Simulation summary

Zr at the Σ3 symmetric tilt boundary with (112) boundary plane and [1-10] tilt axis in fcc Al, one solute per 0.78 nm² of boundary area; GGA-PBEsol (remark: the same calculation in r2SCAN missed its lab check; may depend on the cell's size); minimum segregation energy over all sites, relative to a substitutional site in bulk Al (negative if bound) -0.48 eV